At the PBEsol level, the Ce-Ag-Ga compound CeAg2Ga (space group Fm-3m, #225) (remark: doubtful) shows a DOS within ~0.2 eV of E_F of 1.674 states/eV per atom.

At the rVV10 level, TiPtS2Se2 (space group P3m1) (-3% uniaxial strain along [1-100]) shows a DOS within ~0.2 eV of E_F of 0.203 states/eV per atom, an E(ε) − E(0) of 6.411 meV/atom and a uniaxial stress σ (positive in tension) of -3.186 GPa.

At the r²SCAN level, InSb3P2As2 (space group Cm, #8) (with the lattice vectors of InGa3P2As2) shows a DOS within ~0.2 eV of E_F of 0.315 states/eV per atom.

According to HSE06, the In-Al compound In2Al (space group C2/m, #12) has a DOS within ~0.2 eV of E_F of 0.392 states/eV per atom.

According to AM05, the Ti-Co-Ir compound Ti3Co2Ir3 (space group P-62m, #189) (-2.4% uniaxial strain parallel to [0001]) has a DOS within ~0.2 eV of E_F of 0.999 states/eV per atom.

At the rev-vdW-DF2 level, ZrPt8 (space group I4/mmm) shows a DOS within ~0.2 eV of E_F of 0.932 states/eV per atom.

At the AM05+SOC level, 1T-VSe2 (space group P-3m1, #164) (uniaxial ε_[0001] = +2%, ε_⊥ = 0) shows a DOS within ~0.2 eV of E_F of 0.612 states/eV per atom, a largest on-site spin moment of 0.651 μ_B and a magnitude of the largest atomic orbital magnetic moment of 0.006 μ_B.

At the HSE12s level, the tantalum nickel silicide TaNiSi (space group F-43m, #216) shows a DOS within ~0.2 eV of E_F of 0.503 states/eV per atom, an average Fermi velocity of 5.194 10⁵ m/s, a shear modulus (VRH average) of 84.69 GPa, an E_VRH of 223.8 GPa, an elastic constant C11 of 312.0 GPa and an elastic constant C12 of 156.8 GPa.

According to SCAN, full-Heusler LiPd2Si has a DOS within ~0.2 eV of E_F of 0.395 states/eV per atom and an average Fermi velocity of 8.077 10⁵ m/s.

According to r²SCAN, RuAl (space group Pm) has a DOS within ~0.2 eV of E_F of 0.616 states/eV per atom.

At the r2SCAN+SOC level, the Sc-Cu-Al compound Sc2CuAl (space group Amm2, #38) shows a DOS within ~0.2 eV of E_F of 0.799 states/eV per atom and an average Fermi velocity of 3.099 10⁵ m/s.

According to LDA, Si4C3Ge (space group Pmm2, #25) has a DOS within ~0.2 eV of E_F of 0.101 states/eV per atom.

At the optB86b-vdW level, Hf3CN2 (space group Immm) shows a DOS within ~0.2 eV of E_F of 0.259 states/eV per atom.

According to HSE06, the Sr-La-Ag-Sn compound SrLaAg2Sn2 (space group P-3m1, #164) has a DOS within ~0.2 eV of E_F of 0.411 states/eV per atom, a shear modulus (VRH average) of 28.18 GPa, an E_VRH of 70.44 GPa, an elastic constant C11 of 110.3 GPa, an elastic constant C12 of 25.18 GPa and an elastic constant C13 of 33.26 GPa.

At the WC level, hexagonal VSi2 (-1.2% uniaxial strain parallel to [11-20]) shows a DOS within ~0.2 eV of E_F of 0.586 states/eV per atom.

At the LDA level, ordered Zr0.5Ti0.5CoCuIn (space group P-4m2, #115) shows a DOS within ~0.2 eV of E_F of 0.899 states/eV per atom.

At the r2SCAN+SOC level, Ti2SiMoC4 (space group P3m1, #156) shows a DOS within ~0.2 eV of E_F of 0.265 states/eV per atom.

According to WC, the Nb-Pt compound Nb2Pt (space group I4/mcm, #140) (pressurized to 12 GPa) has a DOS within ~0.2 eV of E_F of 0.949 states/eV per atom.

At the PBEsol level, Nb3Sb (space group Pm-3n) (at 4 GPa) (remark: doubtful) shows a DOS within ~0.2 eV of E_F of 0.568 states/eV per atom.

According to HSE06, Ti2NbNi (space group P4/mmm) has a DOS within ~0.2 eV of E_F of 0.855 states/eV per atom and an average Fermi velocity of 3.858 10⁵ m/s.

At the HSE06 level, the Mg-Zr-Cu-Ag compound MgZrCuAg (space group F-43m, #216) shows a DOS within ~0.2 eV of E_F of 0.378 states/eV per atom, an average Fermi velocity of 5.406 10⁵ m/s, a shear modulus (VRH average) of 42.47 GPa, an E_VRH of 111.3 GPa, an elastic constant C11 of 133.2 GPa and an elastic constant C12 of 80.47 GPa.

At the BEEF-vdW level, anti-ThCr2Si2-type Gd2BiO2 (uniaxial ε_[001] = +1%, ε_⊥ = 0) shows a DOS within ~0.2 eV of E_F of 0.166 states/eV per atom, a spin polarisation in the vicinity of the Fermi level of -20.64 %, a largest on-site spin moment of 6.741 μ_B, an E(ε) − E(0) of 0.362 meV/atom and a uniaxial stress σ (positive in tension) of 0.875 GPa.

According to TPSS, the Ta-Mo compound Ta4Mo (space group R-3m, #166) (uniaxial ε_[11-20] = +2.25%, ε_⊥ = 0) has a DOS within ~0.2 eV of E_F of 1.094 states/eV per atom.

According to r2SCAN+D3(BJ)-ATM+SOC, the lanthanum zirconium tantalum germanide La2ZrTaGe2 (space group Immm, #71) has a DOS within ~0.2 eV of E_F of 0.930 states/eV per atom.